Computed values

Formula & Space group & Theory & Remark & Energy of mixing from LiTaO3 and NaTaO3 in the R-3c structure [meV/atom] \\
\hline
rhombohedral NaLi$_3$Ta$_4$O$_{12}$ & R32 & SevenNet-0 (machine-learned potential) & doubtful: the cell and its end members may not have kept one structure & 9.253 \\